monoclinic Mg2ZnAl [#11], ordered, space group P21/m, 0% unlike pairs by DFT-r2SCAN -> near-Fermi-level density of states (DOS, window half-width ≈ 0.4 eV) 0.328 states/eV per atom, energy relative to the Amm2 ordering 13.05 meV per atom
orthorhombic TiIr2 [#62] by DFT-r2SCAN -> near-Fermi-level density of states (DOS, window half-width ≈ 0.4 eV) 0.600 states/eV per atom, Hill-averaged shear modulus GH 146.9 GPa, Hill Young's modulus EH 375.8 GPa, ΔE relative to Cmmm 47.68 meV per atom, Poisson's ratio νH in the Hill approximation 0.279, longitudinal wave velocity of the polycrystalline aggregate 5.397 km s⁻¹
cubic CaRhAs [#198] by SCAN+rVV10 -> near-Fermi-level density of states (DOS, window half-width ≈ 0.4 eV) 0.294 states/eV per atom
Pb2Bi2S7 [Imma] by DFT (LDA) (remark: doubtful) -> near-Fermi-level density of states (DOS, window half-width ≈ 0.4 eV) 0.258 states/eV per atom
monoclinic Nb4Mo8IrRh3 [#8], -3% equibiaxial strain in (001) by r2SCAN+SOC -> near-Fermi-level density of states (DOS, window half-width ≈ 0.4 eV) 0.976 states/eV per atom
rhombohedral CrSnS2 [#166], ferromagnetic alignment by DFT-HSE06 -> near-Fermi-level density of states (DOS, window half-width ≈ 0.4 eV) 0.188 states/eV per atom, spin polarization around the Fermi energy 32.05 %, largest local magnetic moment (spin contribution) 2.736 Bohr magnetons
triclinic Co2PdPtNi5 [#1] by DFT-r2SCAN -> near-Fermi-level density of states (DOS, window half-width ≈ 0.4 eV) 0.968 states/eV per atom, spin polarization around the Fermi energy -72.61 %, largest local magnetic moment (spin contribution) 2.113 Bohr magnetons
Ca3W2O7 [I4/mmm] by DFT (LDA) -> near-Fermi-level density of states (DOS, window half-width ≈ 0.4 eV) 0.350 states/eV per atom
Ta3WAl12 [Immm], +2% biaxial strain in the (001) plane by DFT-PBEsol -> near-Fermi-level density of states (DOS, window half-width ≈ 0.4 eV) 0.304 states/eV per atom, strain-induced change in total energy 12.93 meV per atom, mean biaxial stress (tension positive) 6.468 GPa
Al3B3Sb4As2 [P3m1], -2.4% biaxial strain in the (0001) plane, other dimensions held by r2SCAN+SOC -> near-Fermi-level density of states (DOS, window half-width ≈ 0.4 eV) 0.128 states/eV per atom, strain-induced change in total energy 14.52 meV per atom, mean biaxial stress (tension positive) -4.415 GPa
Fe2CoMn3 [P2/m], at 4 GPa by v2-sregTM -> near-Fermi-level density of states (DOS, window half-width ≈ 0.4 eV) 1.102 states/eV per atom, largest local magnetic moment (spin contribution) 1.467 Bohr magnetons
orthorhombic molybdenum tetrachloride [#65] by rev-vdW-DF2 -> near-Fermi-level density of states (DOS, window half-width ≈ 0.4 eV) 0.588 states/eV per atom, largest local magnetic moment (spin contribution) 1.071 Bohr magnetons
NiPdZn10 [Imm2], +0.75% uniaxial strain along [010] by DFT-PBEsol -> near-Fermi-level density of states (DOS, window half-width ≈ 0.4 eV) 0.284 states/eV per atom, strain-induced change in total energy 0.399 meV per atom, uniaxial tensile stress (negative in compression) 1.098 GPa
trigonal Pt5SSe8Te [#156], +1.5% equibiaxial strain in (0001) by GFN1-xTB (tight binding) -> near-Fermi-level density of states (DOS, window half-width ≈ 0.4 eV) 0.341 states/eV per atom
orthorhombic V2Ga3Si [#43] by DFT-r2SCAN -> near-Fermi-level density of states (DOS, window half-width ≈ 0.4 eV) 0.612 states/eV per atom
orthorhombic Ta5CoRu5Pt [#44], [010]–[001] shear strain: +4.5% by DFT-r2SCAN -> near-Fermi-level density of states (DOS, window half-width ≈ 0.4 eV) 0.697 states/eV per atom, strain-induced change in total energy 10.07 meV per atom, shear stress σs 4.807 GPa
hexagonal Ru3GaGe2 [#194] by DFT (LDA) -> near-Fermi-level density of states (DOS, window half-width ≈ 0.4 eV) 1.232 states/eV per atom
monoclinic SnTaPt2Se8 [#10] by DFT-r2SCAN -> near-Fermi-level density of states (DOS, window half-width ≈ 0.4 eV) 0.245 states/eV per atom
rhombohedral MoWRu6Ge8 [#146] by SCAN -> near-Fermi-level density of states (DOS, window half-width ≈ 0.4 eV) 0.562 states/eV per atom
orthorhombic Pt7Ni5 [#25], -1% equibiaxial strain in (010) by DFT-r2SCAN -> near-Fermi-level density of states (DOS, window half-width ≈ 0.4 eV) 0.825 states/eV per atom, spin polarization around the Fermi energy -39.02 %, largest local magnetic moment (spin contribution) 1.078 Bohr magnetons
La3Pd4Cu4 [Immm] by DFT-r2SCAN -> near-Fermi-level density of states (DOS, window half-width ≈ 0.4 eV) 0.427 states/eV per atom, Hill-averaged shear modulus GH 25.35 GPa, Hill Young's modulus EH 69.67 GPa, Poisson's ratio νH in the Hill approximation 0.374, longitudinal wave velocity of the polycrystalline aggregate 3.850 km s⁻¹, polycrystalline shear wave velocity 1.728 km s⁻¹
orthorhombic TaPtSi [#62], (001) in-plane biaxial strain of +1.5%, no out-of-plane cell relaxation by TASK -> near-Fermi-level density of states (DOS, window half-width ≈ 0.4 eV) 0.453 states/eV per atom
orthorhombic TiCu3Al8 [#21], at 6 GPa by DFT-HSE06 -> near-Fermi-level density of states (DOS, window half-width ≈ 0.4 eV) 0.274 states/eV per atom
triclinic Zn4BiAs2 [#1] by BEEF-vdW -> near-Fermi-level density of states (DOS, window half-width ≈ 0.4 eV) 0.251 states/eV per atom
Pd3Pt3Si8 [P2/m] by DFT-r2SCAN -> near-Fermi-level density of states (DOS, window half-width ≈ 0.4 eV) 0.314 states/eV per atom
triclinic Y6PbGe3Si4 [#1], -3% equibiaxial strain in (001) by mBEEF -> near-Fermi-level density of states (DOS, window half-width ≈ 0.4 eV) 0.390 states/eV per atom
Mo2Co3Al [P63/mmc] by DFT-PBEsol -> near-Fermi-level density of states (DOS, window half-width ≈ 0.4 eV) 1.345 states/eV per atom, ΔE relative to Cmmm -44.62 meV per atom
tetragonal Cu9In2Ge [#123], +2% equibiaxial strain in (110) by DFT (LDA) -> near-Fermi-level density of states (DOS, window half-width ≈ 0.4 eV) 0.299 states/eV per atom, strain-induced change in total energy 7.570 meV per atom, mean biaxial stress (tension positive) 4.591 GPa
monoclinic lanthanum chromate(V) [#15] by DFT-r2SCAN -> near-Fermi-level density of states (DOS, window half-width ≈ 0.4 eV) 0.289 states/eV per atom, spin polarization around the Fermi energy 99.98 %, largest local magnetic moment (spin contribution) 0.979 Bohr magnetons
trigonal Ni2Cu4Al9 [#164], at 10 GPa by DFT-HSE06 -> near-Fermi-level density of states (DOS, window half-width ≈ 0.4 eV) 0.168 states/eV per atom
hexagonal Hf2MnCo3 [#194] by DFT-PBEsol (remark: not the ground state) -> near-Fermi-level density of states (DOS, window half-width ≈ 0.4 eV) 1.187 states/eV per atom, spin polarization around the Fermi energy 1.10 %, largest local magnetic moment (spin contribution) 0.554 Bohr magnetons
Ga7N2As3Sb2 [R3m], at 2 GPa by r2SCAN+rVV10 -> near-Fermi-level density of states (DOS, window half-width ≈ 0.4 eV) 0.119 states/eV per atom